HISS gives interstitial O near the interface of amorphous Al2O3 on amorphous InGa3Zn2O8 (1.2 Å into the amorphous Al2O3 from interface 2, bonded to 1 Ga + 1 O + 1 Zn at charge +2, bonded to 2 Al + 1 Zn at charge -2) (remark: one site in one model; includes a wider rearrangement of the stack; not converged with the cell's size; the same calculation in HSE06 missed its lab check) a Fermi level above the amorphous InGa3Zn2O8 VBM at which charge states 0 and -2 have equal formation energy of 2.70 eV.

HISS predicts that a Ga vacancy near the interface of amorphous HfO2 on amorphous InGa3Zn2O8 (3.0 Å into the amorphous InGa3Zn2O8 from interface 1) (remark: one site in one model; the glass itself may hold the carrier; the defect moves or rebonds away from this site; includes a wider rearrangement of the stack; the same calculation in HSE06 missed its lab check) has a Fermi level above the amorphous InGa3Zn2O8 VBM at which charge states +3 and +2 have equal formation energy of 0.28 eV.